Simulation summary

Q: What does r2SCAN+rVV10 give for pyrite-type PtSb2?
A: The density is 10.72 g/cm³, the energy above competing phases is -199 meV/atom and the cohesive energy is 4.43 eV/atom.
When it is measured, the density is 10.91 g/cm³ (geversite, from X-ray cell).

Task: estimate the r2SCAN result for Ba31O31HBr (P1, no. 1).
Answer: density 5.83 g/cm³, energy above competing phases 24 meV/atom and cohesive energy 5.12 eV/atom